Calculations on YMnGe [#62] with DFT-r2SCAN yield an energy of formation of -0.71 eV per atom. Calculations on Fe3Ni [P4/mmm] with DFT-r2SCAN yield a bulk modulus of 186 GPa. Measurements on Mg0.8Fe0.2O (alloy, rock-salt, Fm-3m) find a bulk modulus of 158 GPa (300 K, isothermal, second-order Birch-Murnaghan fit, X-ray diffraction). With r2SCAN+U+rVV10, we obtain for Mg4FeO5 [C2/m] a bulk modulus of 165 GPa. Calculations on a Hf$_3$GeN(130) slab [#63] with DFT-r2SCAN (remark: on (130), with the saddle 0.25 eV below the gas) yield a barrier to splitting gaseous H2 in r2SCAN of 0 eV.